First-principles data

Formula & Symmetry & System & Theory & E$_{form}$ [eV] \\
\hline
intermetallic NiAl$_{7}$ & Fm$\bar{3}$m, No. 225 & neutral aluminum vacancy (VAl) (next to 12 Al), Al-rich case, periodic cell with 64 atoms & r2SCAN+rVV10 & 0.67 \\